Simulation summary

At the PBEsol level, Si diffusion along the coincidence interface of Mo(110) with Ta-terminated WC-type TaN(0001) (matched at 15:14 surface cells, rotated by 0.4°, TaN strained by 1.4% and -0.7%) (remark: the same calculation in r2SCAN missed its lab check; an idealized interface; may depend on the cell's width) shows an activation energy for migration of the Si interstitial or interstitialcy along [-111] of 2.80 eV.